First-principles data

Calculations on the reaction [C3H7O]* + Hf(NMe2)4 → NMe2* + [C3H7O]Hf(NMe2)3 (Hf(NMe2)4 = tetrakis(dimethylamido)hafnium) at a full inhibitor layer of isopropanol (bound by iPrOH → C3H7O* + ½ H2; 3.8 per nm²) on bare Ru(0001) (1.57 nm² cell) with optB88-vdW//r2SCAN+rVV10 (remark: not checked against measurements; the top may be a constrained point on the way into the layer) yield an apparent activation energy relative to the separated reactants of 0.66 eV. Calculations on Re substituting for Hf in o-hafnium oxide [Pca21, no. 29] with HSE06 yield a ZPL position for hole capture by a center of charge 0 of 3.07 eV, a reorganisation energy λ for hole capture by a centre of charge 0 of 1.33 eV, an average vibrational quantum for hole capture by a center of charge 0 of 62 meV, a lower bound to the Huang-Rhys S factor for hole capture at a centre in charge state 0 of 21.4, a classical nonradiative hole-trapping barrier (defect charge 0 before capture) of 0.56 eV and an Eem (radiative h⁺ capture, initial charge 0) of 1.73 eV. Calculations on Al/F co-substituted polar orthorhombic HfO2, Al at 12.5% of the cation sublattice and F at 6.25% of the anion sublattice (fully relaxed, one Hf28Al4O60F4 SQS, uniform shift-across (SA) switching path through Pbcm, O passing through the cation planes) with LDA (remark: the same calculation in r2SCAN+rVV10 missed its lab check; a more distorted form of the stress-free polar phase is lower; real films switch at far lower fields) yield an intrinsic coercive field for forward switching, from the steepest slope of the energy path of 15.8 MV/cm and an Ec,int from the path's maximum slope, backward direction of 14.7 MV/cm. Calculations on out-diffusion of oxygen at the C54-TiSi2(111) surface with Si termination (axes a < b < c, the most weakly bound atom of an adsorbed layer of 4.4 O atoms/nm² (3 per cell), with the others left on the surface, from its most stable site up to 2.15 Å deep to that on the surface) with r2SCAN+rVV10 on rescaled rev-vdW-DF2 geometries (remark: not checked against measurements; the clean surface is partly reconstructed; metastable, as a structure with a displaced host atom lies lower) yield an overall activation energy (no ZPE) of 0.19 eV. Calculations on a N monovacancy neighboring Fe substituting for Ga in gallium nitride (charge +3, spin 5/2, about C3v symmetry, nucleus: Ga with 4 N at 1.91 to 2.00 Å and 1 Fe at 2.71 Å, 2.71 Å from the atom with the most spin, mean of 3 alike) with DD-PBE0 on HSE06 geometries yield a Voronoi spin population of the atom of 0.004 electrons. With r2SCAN with a full core hole, we obtain for an O atom (of a hydroxyl; neighbours Zn at 1.97 Å (which has 4 O), In at 2.12 Å (6 O); H at 0.971 Å; 0.97 Å from the defect) at interstitial H (charge +1; as a hydroxyl; nearest metals Zn at 2.4 Å, In at 2.7 Å, Zn at 2.9 Å, Ga at 3.0 Å and Zn at 3.0 Å) in amorphous InGaZnO4 (cooled at 3 K/ps) (1 eV broadening, energy scale calibrated to ZnO's measured peak) (remark: not checked against measurements; a learned potential made the glass; includes a lasting rearrangement of the glass) an O K-edge XAS peak cross-section (1st of 3 peaks) of 1.07 Mb, an absolute height of the 2nd of 3 peaks in the oxygen K-edge absorption spectrum of 1.08 Mb and an O K-edge XANES peak cross-section (peak 3 of 3) of 0.45 Mb. With harmonic transition-state theory on rev-vdW-DF2, we obtain for the reaction Ni(CH2CHCH2)(Cp)* → Ni(CH2CHCH2)* + (Cp)* on Ni/Si-terminated NiSi(111) (remark: this method missed its lab check on barriers; DFT didn't follow the whole path) a log10(kf/s⁻¹) at 200 °C of 9.3, a log10(kf/s⁻¹) at 300 °C of 10.0, a log10(kf/s⁻¹) at 400 °C of 10.4, a log10 kb (s⁻¹ per site, unit coverages) at 300 °C of -9.7 and a log10 of the reactive sticking probability at 300 °C of 0.0. Calculations on an isolated neutral Sb–Hf atom pair (for the lowest-energy unrestricted determinant found) with scalar-relativistic r2SCAN yield an expectation value of the total spin-squared operator S² at r = 0.4 Å of 0.75, an expectation value of the total spin-squared operator S² at r = 0.45 Å of 0.75, an expectation value of the total spin-squared operator S² at r = 0.5 Å of 0.76, an expectation value of the total spin-squared operator S² at r = 0.6 Å of 0.76, an expectation value of the total spin-squared operator S² at r = 0.7 Å of 0.76 and an expectation value of the total spin-squared operator S² at r = 0.8 Å of 0.76. With HSE06, we obtain for Al on Si's site next to interstitial Co in diamond cubic Si [Fd-3m] (charge 0, spin 1, about C3v symmetry, nucleus: Si with 3 Si at 2.35 Å, 1 Al at 2.47 Å and 1 Co at 2.70 Å, 2.7 Å from the atom with the most spin, mean of 3 alike) (remark: the isotropic part lacks core polarization) a Si-29 contact hyperfine constant of -15.1 MHz and a ²⁹Si dipolar hyperfine coupling T (A∥ = a_iso + 2T) of -0.69 MHz. With PBEsol (partly with r2SCAN force constants) + T-matrix and Boltzmann transport, we obtain for a Mg interstitial in indium phosphide (net charge +2 per defect, number density 1 x 10^20/cm^3, scattering by free charge carriers excluded) (remark: the same calculation in r2SCAN missed its lab check on dopants that give free carriers; the defect's scattering is probably a little low) a relative lowering of the 300 K lattice thermal conductivity of 50 % and a thermal resistivity increment ΔW (300 K) of 19 m K/kW. With r2SCAN, we obtain for Cr substituting for Zr in m-zirconia a nearest-neighbour Cr–O distance, charge state +2 of 1.67 Å, a Cr dopant offset from the lattice site at q = +2 of 0.26 Å, a nearest-neighbour Cr–O distance, charge state -2 of 1.96 Å and a Cr dopant offset from the lattice site at q = -2 of 0.50 Å. With r2SCAN+rVV10, we obtain for the reaction O(g) → O(surface) on initially bare Ge(100), with buckled dimers (p(2×2)), after adsorbing 18.8 O per nm² (1.28 nm² cell) (remark: this method missed its lab check on metals; a rebuilt layer, which a real surface needn't reach) a mean ΔE_rxn from zero up to this coverage of -5.57 eV.